Q: What does r²SCAN give for the point defect Rh$_{Nb}$ in CuAu-type IrNb (12.5% Rh doping)?
A: The mean density of states in a window of roughly ±0.4 eV centred on E$_F$ is 0.746 states/eV per atom.